First-principles data

CuBiO3, (001) film, about 13 Å thick (on the ordered crystal's own axes), with As for the outermost Bi by PBEsol+D3(BJ) -> E_vac − E_VBM 6.29 eV